First-principles data

| Compound | Space group | Case | Method | Result |
|---|---|---|---|---|
| orthorhombic Ni₃Mn₃Ga₂ | Pmmm | on the lattice of Ni3Zn3Ga2 | PBEsol | longitudinal speed of sound in a polycrystal 5.149 km/s; transverse speed of sound in a polycrystal 2.716 km/s; elastic Debye temperature 392.0 K |
| tetragonal ordered Cd₀.₅Hg₀.₅S | P4/mmm | - | PBEsol | elastic constant C13 63.07 GPa; elastic constant C33 123.8 GPa; elastic constant C44 27.79 GPa; Poisson's ratio (Hill average) 0.345; longitudinal speed of sound in a polycrystal 3.948 km/s; transverse speed of sound in a polycrystal 1.918 km/s |
| orthorhombic CdBe₄S₃Te₂ | Imm2 | - | PBEsol | formation energy -0.62 eV/atom |
| orthorhombic Hf₂TiGeO₈ | Cmmm | - | SG4 | transverse speed of sound in a polycrystal 3.838 km/s; elastic Debye temperature 571.1 K |
| tetragonal Ba₂Ni₂Pd₂Sb₃ | I4̄m2 | - | vdW-DF2 | density of states within about 0.2 eV of the Fermi level 0.673 states/eV per atom |
| rhombohedral Zr₂IrCo₃ | R3̄m | - | PET-OMat-S (machine-learned potential) | formation energy -0.48 eV/atom |
| MnFe8Pt3Pd4 | P4mm | on the lattice of MnFe8Co3Pd4 | HSE06 | net magnetic moment 2.02 μB/atom |
| tetragonal Pd₈Te | I4/mmm | +1.5% uniaxial strain along [110] | r2SCAN | volume 15.6 Å³/atom |
| trigonal Ti₃Mn₈Al | P3m1 | - | r2SCAN | lattice constant a 4.682 Å; lattice constant c 7.718 Å; density 6.915 g/cm³; mean distance to the nearest neighbour 2.430 Å |
| L12-ordered Au₃Cu | - | - | PBEsol | Poisson's ratio (Hill average) 0.404; longitudinal speed of sound in a polycrystal 3.575 km/s; transverse speed of sound in a polycrystal 1.437 km/s; elastic Debye temperature 193.5 K |
| Ta3Ti3WIr5 | Cmm2 | at 2.5 GPa | PBEsol | density of states within about 0.4 eV of the Fermi level 0.657 states/eV per atom |
| trigonal W₂VS₅Te | P3m1 | on the lattice of W2ZrS5Te | SCAN+rVV10 | density of states within about 0.2 eV of the Fermi level 0.094 states/eV per atom; spin polarisation near the Fermi level 57.21 %; largest spin moment on one atom 1.181 μB |
| orthorhombic Sn₂Cd₃Se₄Te | Imm2 | - | r2SCAN | hole mass (harmonic mean over directions) 0.691 m_e |
| tetragonal Y₂Mn₃CoSi₄ | P4̄m2 | - | TM | density of states within about 0.2 eV of the Fermi level 0.536 states/eV per atom; spin polarisation near the Fermi level -18.55 %; largest spin moment on one atom 2.417 μB |
| tetragonal In₄Al₂Sb₃As₃ | P4̄m2 | +2.4% biaxial strain in the (001) plane, other dimensions held | HSE06 | computed band gap 0.21 eV |
| trigonal Zr₃Ta₂AlC₂ | P3m1 | - | PET-OMat-S (machine-learned potential) | shear modulus (Hill average) 49.13 GPa; Young's modulus (Hill average) 131.4 GPa; elastic constant C11 223.4 GPa; elastic constant C12 110.5 GPa; elastic constant C13 79.54 GPa; elastic constant C33 227.0 GPa |
| rhombohedral Sn₂AlTaO₆ | R3̄ | on the lattice of Ge2AlTaO6 | mBEEF | computed band gap 1.40 eV |
| ZrHfSnS6 | P3m1 | - | r²SCAN+rVV10 | bulk modulus 38 GPa |
| orthorhombic MgBeZn₃Se₅ | Imm2 | - | rSCAN | computed band gap 2.36 eV |
| monoclinic AlIn₂GaP₃Sb | Pm | - | HSE06 | lattice constant a 7.158 Å; lattice constant b 4.139 Å; lattice constant c 7.177 Å; density 4.482 g/cm³; mean distance to the nearest neighbour 2.446 Å; β of the conventional cell 109.5 ° |
| cubic Zn₃SnO | Pm3̄m | - | PBEsol | density of states within about 0.2 eV of the Fermi level 0.422 states/eV per atom |
| orthorhombic BaCu₂Si | Pmmn | - | r2SCAN | formation energy -0.29 eV/atom |
| Ba2OTe | P4/nmm | -1% biaxial strain in the (001) plane | GAM | onset of strong absorption (10 per μm) 2.768 eV; reflectance at 589 nm 21.73 %; refractive index at 589 nm 2.745; extinction coefficient at 589 nm 0.056; refractive index at 193 nm 1.208; extinction coefficient at 193 nm 1.616 |
| NaGaCl3Br | Cm | -2.4% uniaxial strain along [010] | HSE06 | computed band gap 5.34 eV |